DFT results

amorphous In-Ga-Zn-O (In:Ga:Zn = 2:3:1), O atom (bonded to 2 Ga and 1 Zn; 2.88 Å from the defect) at interstitial H (charge -1; as H on metal; nearest metals In at 1.8 Å, Zn at 1.9 Å, Ga at 2.3 Å, In at 2.6 Å and In at 3.5 Å) by HSE06 on r2SCAN geometries (remark: such values missed their lab check; a learned potential made the glass; usually not the lowest form at this charge; includes a lasting rearrangement of the glass) => ¹⁷O quadrupole coupling constant (C_Q) 5.64 MHz
amorphous oxide of Ga and Zn in the atomic ratio 1:2, Zn atom (bonded to 4 O at 1.93 to 2.07 Å), pristine structure from quench run 7 by LAK on r2SCAN geometries (remark: such values missed their lab check; a learned potential made the glass) => zinc-67 quadrupolar coupling C_Q 15.7 MHz
α-Al2O3 (R-3c), Be on Al's site, net spin 2 μB at charge +1 and 1 μB at charge 0 by HSE06 hybrid DFT (remark: from an extrapolated curve; such values missed their lab check) => reorganization energy in charge state +1, from the optimized geometry of charge state 0 1.18 eV, Huang–Rhys factor in charge state +1, starting from the geometry of charge state 0 17
amorphous oxide of In and Ga in the atomic ratio 2:1, Ga atom (bonded to 4 O; to 5 O without the defect; 3.98 Å from the defect) at an O vacancy holding two H (charge 0; as two H on metals; the missing O was bonded to 2 In and 2 Ga; nearest metals Ga at 2.0 Å, Ga at 2.0 Å, In at 2.6 Å, In at 2.6 Å and Ga at 3.5 Å) by r2SCAN meta-GGA (remark: such values missed their lab check; a learned potential made the glass) => ⁷¹Ga C_Q 23.9 MHz, EFG asymmetry parameter η 0.60
monoclinic gallium(III) oxide, vacancy-C pair (V_{O}–C_{O}), 4-fold Ga-coordinated O site (mean distance 2.01 Å) and 3-fold Ga-coordinated O site (mean distance 1.87 Å), total magnetic moment 0 μB for q = +2 and 1 μB for q = +1, metastable configuration for q = +1 by HISS (remark: one charge is never the lowest (negative U); one vibration describes it poorly; from an extrapolated curve; such values missed their lab check) => Huang–Rhys factor in charge state +1, starting from the geometry of charge state +2 69
wurtzite ZnO (P63mc), Cu on Zn's site next to Li on Zn's site, charge 0, spin 1, about Cs symmetry, nucleus: O with 1 Cu at 1.85 Å, 2 Zn at 1.97 Å and 1 Li at 2.17 Å, 1.85 Å from the atom with the most spin by r2SCAN on HSE06 geometries => oxygen-17 quadrupole coupling constant (QCC) -3.47 MHz, ∫(ρ↑ − ρ↓) dV over the atom's Voronoi cell 0.273 electrons
amorphous In-Ga-Zn-O (In:Ga:Zn = 3:1:1), In atom (bonded to 6 O at 2.11 to 2.30 Å), pristine structure from quench run 5 by r2SCAN with semicore states (remark: such values missed their lab check, which had only other elements; a learned potential made the glass) => indium-115 quadrupolar coupling C_Q 180 MHz
amorphous SiO2 of ordinary density, built by bond switching, one HF molecule, at one cell's bottleneck, in a ring of 7 Si and 7 O atoms, centred 2.38 Å from the nearest atom of the undisturbed glass, closest contact H to O 1.57 Å by rev-vdW-DF2 on r2SCAN+rVV10 geometries (remark: not checked against measurements; the glass is a bond-switching model) => activation energy for permeation, from the gas phase to the top of the easiest path through the glass -0.05 eV, activation energy for diffusion, from the most stable site to the top of the easiest path through the glass 0.46 eV
Rh(111) (clean surface), C atom (bonded to 3 H and C; one of 3 alike) of intact adsorbed dicobalt hexacarbonyl tert-butylacetylene, areal coverage of 1.01 per square nanometer by r2SCAN on r2SCAN+rVV10 geometries (remark: partly dissociated, with a bond stretched by over 18%; at best metastable, as a reacted form is lower; a charge-transfer final state, so the main line may lie higher) => atoms-in-molecules (AIM) charge on C with the core vacancy present and its charge counted -1.10 e, increase in the adsorbate's Bader electron population with the core hole (an overestimate of the charge transfer) 0.80
unmodified RuAl (110) surface, ordered monolayer of the carboxylic acid C12H24O3 (R-COOH → RCOO* + ½ H2, R = 11-hydroxyundecyl) by optB88-vdW on rev-vdW-DF2 geometries (remark: this kind of calculation missed its lab check; r2SCAN+rVV10's magnetism here may be an artefact) => SAM packing density with the lowest energy per adsorbate (3.19 vs 3.99 vs 5.32) 5.32 molecules/nm²
polar orthorhombic Pca2₁ HfO₂ with La on an Hf site paired with a vacant O site at the 180° domain wall on (100), tetragonal-reversed, polar-in-register wall, charge +1, positions (0, 0, 0) and (-0.25, -0.25, 0.25) of the non-polar parent unit cell, 3-fold coordinated O, one defect every 51 Å² of wall, wall advancing by O crossing the cation plane by PBEsol on r2SCAN+rVV10 geometries (remark: not checked against measurements; the wall slides freely from some places; a well on the path isn't counted; uncorrected for its images' field, which can attract the wall) => ΔE_barrier for the DW to pass the defect, overall, easier direction 1.124 eV, overall barrier to wall passage through the defect, higher-barrier direction 1.232 eV
amorphous In-Zn oxide (In:Zn = 1:3), O atom (bonded to 1 In and 3 Zn; 2.96 Å from the defect) at an O vacancy with one H 3.5 Å away (charge -1; as H on metal; the missing O was bonded to 1 In and 3 Zn; the metals nearest to the vacant site are Zn at 1.5 Å, Zn at 2.0 Å, Zn at 2.1 Å, In at 2.1 Å and In at 3.5 Å) by r2SCAN meta-GGA (remark: not checked against measurements; a learned potential made the glass; it may ionize in a larger cell; metals trap two of the electrons, and in HSE06 such forms are almost never as stable as charge +1; without the cell's charged background, about 0.2 eV higher per unit of positive charge; with the core hole its sign may differ) => initial-state oxygen 1s core-electron binding energy minus its mean value in the film without defects -0.28 eV, initial-state O 1s core-level binding energy shift relative to the same atom in the defect-free structure -0.18 eV
CaTiO₃ (perovskite, 8 f.u.) with 1 La-for-Ca and 1 Na-for-Ca substitutions, min-energy config. found, stress = 0, SG Pm by r2SCAN+rVV10 (remark: not checked against measurements) => average Ca bond length 2.482 angstrom, shortest bond distance involving calcium 2.317 angstrom, CN_eff(Ca) 7.9, max. Ca displacement from ideal site 0.27 angstrom, average Na bond length 2.534 angstrom, shortest bond distance involving sodium 2.312 angstrom
hydroxylated monoclinic HfO₂(001) surface (7.6 bridging OH/nm²), O atom (bonded to O and Hf of the surface; accepting an H bond from O) of adsorbed atomic O, areal coverage of 0.95 per square nanometer by PBEsol ΔSCF on r2SCAN+rVV10 geometries (remark: not checked against measurements; less sure, as electrons probably drifted into a level that the hole pulls down) => O 1s CLS relative to O coordinated to 2 H in an isolated H₂O molecule -3.09 eV
(110)-oriented silicon with hydrogen surface termination outside the reaction site, band of the Si-H stretch of SiH bonded to three Si (one mode per cell) at the reacting site after the step Ge2H6(g) → Ge2H5* + H* (at two bonded surface atoms (bare Si and bare Si)), cell area 1.3 nm² by DFT (PBEsol) (remark: the product may have lower forms) => wave number (harmonic) 2076 cm⁻¹
F diffusion along the Σ19 (116)[1-10] symmetric tilt grain boundary in bcc W by RPBE (remark: the same calculation in r2SCAN missed its lab check) => diffusion activation energy along [1-10], including any defect formation 0.83 eV, diffusion activation energy along [33-1], including any defect formation 3.16 eV, minimum activation energy over directions, referenced to bulk diffusion -0.31 eV, Q_gb,min − Q_bulk + E_seg -3.91 eV